Task: estimate the optPBE-vdW result for Cu<sub>2</sub>CaAsSb (P3m1).
Answer: density of states within about 0.2 eV of the Fermi level 0.498 states/eV per atom

Task: estimate the vdW-DF-cx result for LaYAl2O6 (Imm2) (at 3 GPa).
Answer: electron effective mass 0.77 m_e